Calculated properties

DD-PBE0 on HSE06 geometries gives Zn on Si's site next to Zn on Si's site in diamond cubic Si (Fd-3m) (charge +1, spin 1/2, about C2h symmetry, nucleus: Si with 3 Si at 2.34 to 2.36 Å and 1 Zn at 2.37 Å, with the most spin, mean of 2 alike) (remark: probably depends on the cell's size; sensitive to the k-mesh) a N↑ − N↓ in the atom's Voronoi cell of 0.089 electrons.

HSE06 predicts that a chlorine–hydrogen defect pair (Cl_{C}–H_{i}) in 4H-SiC (No. 186) (4H polytype, charge +1, spin 1/2, on the quasi-cubic site of C, about C1 symmetry, nucleus: Si with 4 C at 1.89 to 1.90 Å and 1 Si at 2.61 Å, 2.61 Å from the atom with the most spin) has a N↑ − N↓ in the atom's Voronoi cell of 0.069 electrons, a s-orbital spin population in the atom's PAW sphere of 0.003 electrons, a Np↑ − Np↓ in the atom's PAW sphere of 0.005 electrons and a Nd↑ − Nd↓ in the atom's PAW sphere of 0.017 electrons.